| Formula | Space group | System | Theory | Remark | Result |
|---|---|---|---|---|---|
| Ta3Ti2C5 | R-3m | neutral Ta vacancy (site 2 of 2), 40 atoms per supercell | r²SCAN | - | average outward displacement of the defect's nearest neighbors 0.043 Å; largest displacement magnitude among host-lattice atoms 0.087 Å |
| stannite Cu2HgSnSe4 | - | Sn-site Pt, 1 out of 4 | MACE-MPA-0 (machine-learned potential) | - | substitution energy E_sub 1.28 eV |
| RhNi2Te6 | P-31m | (10-10) surface, 11.6 Å film | r²SCAN | - | average nearest-neighbour interatomic distance 2.507 Å; separation of the closest pair of atoms 2.458 Å |
| Hf2Pt9Ga | P4/mmm | neutral Hf vacancy, 24-site supercell, all Δμ = 0 relative to the elemental phases | rMS-RPBEl | doubtful: it includes the strain energy of another functional's geometry | ΔEf 5.86 eV |
| CaNi2Cu4 | I4/mmm | - | GGA-PBEsol | without LO-TO splitting | ω_max(Γ) 290 cm⁻¹ |
| DyTi2InGa3 | Fmm2 | - | EV93 | - | density of states within about 0.4 eV of the Fermi energy 1.199 states/eV per atom; spin polarization near the Fermi level -30.91 %; highest spin moment of any atom 4.640 μ_B |
| MgZn6Ga2 | Immm | (010) surface, 3.7 Å film | HSE | - | density of states within about 0.2 eV of the Fermi energy 0.489 states/eV per atom |
| CoAl5 | P-3m1 | - | PBEsol+DMFT | - | largest paramagnetic-state d-shell local moment at long times 0.361 μ_B; instantaneous d-shell moment (maximum over sites) 1.424 μ_B; quasiparticle mass enhancement 1.355 |
| AgCuNiSn | P2_1/m | (010) facet, thickness t = 4.3 Å | HSE | - | workfunction 4.31 eV |
| Pd6NiAl2 | Fmmm | (001) surface, 12.0 Å film | SOGGA | doubtful: it includes the strain energy of another functional's geometry | surface energy 1.89 J/m² |
| AgIn4AlSe8 | P-42m | neutral O interstitial, 28-atom cell, from the pure elements | r²SCAN | - | ΔEf -1.12 eV |
| Sn3Se3S | P21/m | sheet, 2 layers | HSE | - | calculated lowest direct bandgap 0.721 eV |
| Ca2RhIn3 | R-3m | Ca-site Sr, 1 out of 8 | HSE | - | density of states within about 0.4 eV of the Fermi energy 0.408 states/eV per atom |
| MgCu2Se2 | R-3m | (11-20) facet, thickness t = 7.8 Å | GGA-PBEsol | - | IP 4.82 eV |
| Co2FeSi | Fm-3m | Pd substituting for Si, 1 in 8 | GGA-PBEsol | doubtful: two programs disagree under PBEsol | density of states within about 0.4 eV of the Fermi energy 0.958 states/eV per atom |
| ScSeS | C2/m | neutral Sc-on-Se antisite, 36-atom cell, from the pure elements | PET-OMat-S+D3(BJ) (machine-learned potential) | - | ΔEf -0.89 eV |
| calcium metagermanate wollastonite | P-1 | Ge-site Pb (site 3 of 3), 1 out of 6 | DD-r2SCANH | - | calculated widest gap in the density of states around EF 5.982 eV; calculated HOMO-LUMO gap 5.982 eV |
| NiAs-type palladium monotelluride | - | Pd-site Zr, 1 out of 16 | r²SCAN | - | density of states within about 0.4 eV of the Fermi energy 0.543 states/eV per atom |
| RuPtNi2 | I-4m2 | (100) facet, thickness t = 7.3 Å | MACE-MPA-0 (machine-learned potential) | - | surface energy 2.27 J/m² |
| MgSc4PdCu2 | R-3m | (11-20) facet, thickness t = 7.0 Å | r²SCAN | - | density of states within about 0.2 eV of the Fermi energy 0.999 states/eV per atom |
| ScBiO3 | Pnma | (100) facet, thickness t = 8.8 Å | r²SCAN | - | surface energy 0.98 J/m² |
| Ni3B (trinickel boride) | Cmcm | (100) facet, thickness t = 6.8 Å | r²SCAN | - | density of states within about 0.2 eV of the Fermi energy 0.916 states/eV per atom |
| RbLiSnF6 | P312 | - | SevenNet-l3i5 (machine-learned potential) | - | ΔEf -2.79 eV atom⁻¹ |
| TiNi4P2 | P4_2/mnm | - | r²SCAN | - | density of states within about 0.4 eV of the Fermi energy 0.731 states/eV per atom |
| LiCaMgSiN3 | C2/m | N-site S (4-fold site), 1 out of 12 | HSE | - | lattice parameter a 5.599 Å; lattice parameter b 9.909 Å; lattice parameter c 6.202 Å; average nearest-neighbor distance at the doped site 2.202 Å; relative change in mean atomic volume 5.433 % |
| Pd3Zn2Al2 | R-3m | (0001) facet, thickness t = 20.4 Å | GGA-PBEsol | - | surface energy 1.29 J/m² |
| CuZrP2 | P4/nmm | (100) surface, 5.3 Å film | BLYP | - | workfunction 4.00 eV |
| Zr4IrGa | I422 | - | r²SCAN | - | V/N 20.1 Å³ per atom |
| PdNb2Te6 | C2/m | sheet, 2 layers | r2SCAN+D3(BJ) | - | workfunction 4.82 eV |
| CaPdAs2 | P2_1/m | neutral He interstitial, 32-site supercell, all Δμ = 0 relative to the elemental phases | GGA-PBEsol | - | ΔEf 1.13 eV |
| CaMgCu4Si2Se6Te2 | Cm | - | LC-ωPBE | - | calculated energy band gap 6.54 eV |
| CoPt4Ni | P4/mmm | (110) facet, thickness t = 3.8 Å | GGA-PBEsol | - | average nearest-neighbour interatomic distance 2.491 Å; z_max − z_min of the slab's atomic positions 1.869 Å; separation of the closest pair of atoms 2.462 Å |